First-principles data

- ZrTiTa2Si2 [I4mm]: TM (remark: doubtful: it includes the strain energy of another functional's geometry) mixing enthalpy with respect to I4/mmm ZrTaSi and I4/mmm TiTaSi 15.86 meV per atom